crystal & system & method & remark & Ga 1s binding energy shift in the initial-state approximation, relative to the Ga mean in the pristine film [eV] & initial-state ΔBE(Ga 1s) vs. the same atom without the defect [eV] \\
\hline
am-InGaZnO4 & Ga atom (bonded to 4 O; to 5 O without the defect; 2.26 Å from the defect) at an O vacancy holding one H (charge +1; as H on metal; the missing O was bonded to 2 Ga and 2 Zn; nearest metals Zn at 1.7 Å, Ga at 1.7 Å, Ga at 2.3 Å, Zn at 2.6 Å and Zn at 3.6 Å) & DFT-r2SCAN & not checked against measurements; a learned potential made the glass; without the cell's charged background, about 0.2 eV higher per unit of positive charge; with the core hole its sign may differ & -0.04 & -0.17 \\